Computed values

Nb3Ru12Ta [Im-3m, no. 229] by WC => density of states within about 0.4 eV of the Fermi level 1.118 states/eV per atom
Br2IZr [Cmcm, no. 63] by HSE06+D3(BJ) => density of states within about 0.4 eV of the Fermi level 0.169 states/eV per atom
IrMgP [P-62m, no. 189], arsenic-on-phosphorus substitution (next to 3 Ir and 6 Mg), 16.7% As doping by optPBE-vdW => density of states within about 0.4 eV of the Fermi level 0.311 states/eV per atom
C2Nb4PZn [P-6m2, no. 187], neutral niobium antisite on the zinc site, 32-atom simulation cell by r²SCAN => density of states within about 0.4 eV of the Fermi level 0.369 states/eV per atom
As2Sc6SeTe3 [P-1, no. 2], chlorine-on-tellurium substitution (site 1 of 2), 1 out of 9 by r2SCAN+SOC => density of states within about 0.4 eV of the Fermi level 0.512 states/eV per atom
F5NaNbORb2 [I4mm, no. 107], neutral vacancy on the fluorine sublattice (4-fold site), 30-atom simulation cell by PBEsol (remark: doubtful: the average over energy may be far from the value at the Fermi level itself, and can even change the other way) => density of states within about 0.4 eV of the Fermi level 0.355 states/eV per atom
Cu9HfMg2 [R-3m, no. 166], platinum-on-copper substitution (site 1 of 3), 1 out of 36 by PBEsol => density of states within about 0.4 eV of the Fermi level 0.494 states/eV per atom
ZrTa2Nb3 [P4/mmm], neutral N interstitial, 24-atom cell by HSE06 => density of states within about 0.4 eV of the Fermi level 1.049 states/eV per atom
bcc V, titanium on a lattice site, 3.12% Ti doping by r2SCAN-L => density of states within about 0.4 eV of the Fermi level 1.689 states/eV per atom
SnGe4 [I41/a] by HISS => density of states within about 0.4 eV of the Fermi level 0.003 states/eV per atom
Bi8HfIn7 [C2, no. 5], near configuration by HSE12 => density of states within about 0.4 eV of the Fermi level 0.395 states/eV per atom
BiCCaLa2 [P4/mmm, no. 123] by r2SCAN+SOC => density of states within about 0.4 eV of the Fermi level 0.490 states/eV per atom
HfTa4Nb2C7 [C2/m], neutral N interstitial, 28-atom cell by LDA => density of states within about 0.4 eV of the Fermi level 0.295 states/eV per atom
AgC8Ti7 [P4/mmm, no. 123], two solute atoms far from each other by SCAN+rVV10 => density of states within about 0.4 eV of the Fermi level 0.213 states/eV per atom
CoO2Pt delafossite, aluminum-on-platinum substitution, 1 out of 7 by HSE06 (remark: doubtful) => density of states within about 0.4 eV of the Fermi level 0.068 states/eV per atom
AgIrMo5Ti [Pmm2, no. 25], lead-on-silver substitution, 1 out of 4 by TM => density of states within about 0.4 eV of the Fermi level 0.985 states/eV per atom
RhRuTiZn [P4mm, no. 99] by r²SCAN => density of states within about 0.4 eV of the Fermi level 0.484 states/eV per atom
PtS2SnTe2 [P3m1, no. 156], chlorine-on-sulfur substitution (site 1 of 2), 1 out of 8 by r2SCAN+rVV10 => density of states within about 0.4 eV of the Fermi level 0.350 states/eV per atom
Ca2Ni3As4 [P4mm], Pb substituting for As (5-fold site), 1 in 16 by r2SCAN+SOC => density of states within about 0.4 eV of the Fermi level 0.487 states/eV per atom
Mo2NbTa8Ti [P-1, no. 2] by HSE06 => density of states within about 0.4 eV of the Fermi level 0.838 states/eV per atom, highest zone-centre vibration of the computed cell 229.9 cm⁻¹, energy of mixing from NbTa4Mo and TiTa4Mo in the C2/m structure 1.297 meV/atom
Cu2Ga3La [P6/mmm, no. 191], neutral copper antisite on the gallium site, 36-atom simulation cell by PBEsol => density of states within about 0.4 eV of the Fermi level 0.328 states/eV per atom
hcp Ni [P63/mmc], Cu substituting for Ni, 1 in 36 by PBEsol => density of states within about 0.4 eV of the Fermi level 1.603 states/eV per atom, spin polarisation near the Fermi level -70.43 %, net spin moment of the cell 22.42 μB, largest spin moment on one atom 0.681 μB
Ir2MnMo [P4/mmm, no. 123], neutral oxygen at an interstitial site, 32-atom simulation cell by r²SCAN (remark: doubtful) => density of states within about 0.4 eV of the Fermi level 0.641 states/eV per atom, spin polarisation near the Fermi level -0.27 %, net spin moment of the cell 11.51 μB, largest spin moment on one atom 2.904 μB
Se3Sn2 [R-3m, no. 166] by rVV10 => density of states within about 0.4 eV of the Fermi level 0.493 states/eV per atom
Al8CoZr2 [P4/mmm, no. 123] by PBEsol => density of states within about 0.4 eV of the Fermi level 0.366 states/eV per atom
Cu2GeS3 [Cm, no. 8], palladium-on-germanium substitution, 1 out of 5 by vdW-DF3-opt2 => density of states within about 0.4 eV of the Fermi level 0.302 states/eV per atom
Ca2Cu3Ge [P63/mmc, no. 194] by r²SCAN => density of states within about 0.4 eV of the Fermi level 0.399 states/eV per atom
N4Ti3V [Cmmm, no. 65], manganese-on-vanadium substitution, 1 out of 4 by HSE06 (remark: doubtful: the cells may be in different spin or electronic states, so their differences needn't come from the stated change) => density of states within about 0.4 eV of the Fermi level 0.211 states/eV per atom
Ag2Au9Mn [P4/mmm, no. 123], neutral gold antisite on the silver site, 24-atom simulation cell by PBEsol (remark: not the ground state) => density of states within about 0.4 eV of the Fermi level 0.359 states/eV per atom, spin polarisation near the Fermi level -19.39 %, net spin moment of the cell 8.846 μB, largest spin moment on one atom 4.159 μB
MoS2SeTeV [Pm, no. 6] by rev-vdW-DF2 => density of states within about 0.4 eV of the Fermi level 0.359 states/eV per atom, spin polarisation near the Fermi level -20.31 %, largest spin moment on one atom 0.692 μB, energy of mixing from VMoS2Te2 and VMoS2Se2 in the R3m structure -3.843 meV/atom
AgIrScZr [F-43m, no. 216] by optB88-vdW => density of states within about 0.4 eV of the Fermi level 0.782 states/eV per atom
Al4Ti3C6 [R-3m], O substituting for C (next to 3 Al and 3 Ti), 4.17% O by r²SCAN => density of states within about 0.4 eV of the Fermi level 0.166 states/eV per atom